{"compound": "Ge4STe3", "space_group": "P2/c, #13", "system": "(110) facet", "method": "r2SCAN+rVV10", "surface energy per unit area [J/m^2]": 0.3}
{"compound": "B2 RhY", "space_group": "Pm-3m, #221", "system": "(110) facet", "method": "DFT-LDA", "surface energy per unit area [J/m^2]": 1.5}
{"compound": "Sr3La4O9", "space_group": "Cc", "system": "(11-1) surface", "method": "r2SCAN meta-GGA", "surface energy per unit area [J/m^2]": 0.9}
{"compound": "spinel CdSe4Y2", "system": "(100) facet", "method": "r2SCAN+rVV10", "remark": "may be polar", "surface energy per unit area [J/m^2]": 0.8}
{"compound": "Bi7Ge8TaTe20", "space_group": "Cm, #8", "system": "(001) facet", "method": "r2SCAN+rVV10", "surface energy per unit area [J/m^2]": 0.2}
{"compound": "NbP", "space_group": "I4_1md, #109", "system": "(105) facet", "method": "DFT (PBEsol)", "surface energy per unit area [J/m^2]": 2.5}
{"compound": "Ca2YNbO6", "space_group": "P21/c", "system": "(010) surface", "method": "r2SCAN meta-GGA", "surface energy per unit area [J/m^2]": 1.2}
{"compound": "CdCu2S3SiTe", "space_group": "Cm, #8", "system": "(001) facet", "method": "r2SCAN meta-GGA", "remark": "may be polar", "surface energy per unit area [J/m^2]": 0.8}
{"compound": "AlCV2 MAX phase", "system": "(10-11) facet", "method": "r2SCAN meta-GGA", "surface energy per unit area [J/m^2]": 2.5}
{"compound": "Ni2O5P", "space_group": "I4_1/amd, #141", "system": "(213) facet", "method": "r2SCAN meta-GGA", "surface energy per unit area [J/m^2]": 1.3}
{"compound": "Ta2Mn3Ru", "space_group": "P63/mmc", "system": "(10-10) surface", "method": "r2SCAN meta-GGA", "surface energy per unit area [J/m^2]": 2.5}
{"compound": "Y5Pt2Bi", "space_group": "I4/mcm", "system": "(001) surface", "method": "r2SCAN meta-GGA", "surface energy per unit area [J/m^2]": 0.8}
{"compound": "C5N3Ti16", "space_group": "Cm, #8", "system": "(110) facet", "method": "r2SCAN meta-GGA", "surface energy per unit area [J/m^2]": 2.4}
{"compound": "CaMg3Nd5", "space_group": "P6_3/mcm, #193", "system": "(30-34) facet", "method": "r2SCAN meta-GGA", "surface energy per unit area [J/m^2]": 0.9}
{"compound": "N32Nb31Sr", "space_group": "Pm-3m, #221", "system": "(100) facet", "method": "r2SCAN meta-GGA", "surface energy per unit area [J/m^2]": 0.9}
{"compound": "Mg7Zn16SnS24", "space_group": "Pm", "system": "(10-1) surface", "method": "r2SCAN meta-GGA", "surface energy per unit area [J/m^2]": 0.4}
{"compound": "LaPt3Ga2", "space_group": "P6/mmm", "system": "(21-32) surface", "method": "r2SCAN meta-GGA", "surface energy per unit area [J/m^2]": 1.2}
{"compound": "TbCdSn2", "space_group": "P4/mmm", "system": "(212) surface", "method": "r2SCAN meta-GGA", "surface energy per unit area [J/m^2]": 0.7}
{"compound": "Er2Ga3Rh", "space_group": "Cm, #8", "system": "(11-2) facet", "method": "r2SCAN+rVV10", "surface energy per unit area [J/m^2]": 1.5}
{"compound": "inverse trirutile Cr2O6W", "space_group": "P4_2/mnm, #136", "system": "(100) facet", "method": "r2SCAN+U", "surface energy per unit area [J/m^2]": 1.6}
{"compound": "Al14Ca11O32", "space_group": "C2, #5", "system": "(100) facet", "method": "r2SCAN meta-GGA", "remark": "perhaps lowered by a distortion", "surface energy per unit area [J/m^2]": 1.7}
{"compound": "GaO4V", "space_group": "Cmcm, #63", "system": "(111) facet", "method": "r2SCAN+U+rVV10", "surface energy per unit area [J/m^2]": 1.0}
{"compound": "Lu2ScNi9", "space_group": "R3m", "system": "(02-21) surface", "method": "r2SCAN meta-GGA", "surface energy per unit area [J/m^2]": 2.1}
{"compound": "NZr6", "space_group": "P-3m1, #164", "system": "(0001) facet", "method": "r2SCAN meta-GGA", "surface energy per unit area [J/m^2]": 1.9}